DFT results

sapphire (aluminium oxide), Ir atom occupying an Al lattice site, M_tot = 2 μ_B at q = -2, M_tot = 1 μ_B at q = -3 by DD-r2SCAN (remark: one charge is never the lowest (negative U); the spin is unsure) -> mass-weighted displacement ΔQ between the charge states (-2/-3) 10.83 amu^½ Å, largest displacement of an atom between the charge states (-2/-3) 0.78 Å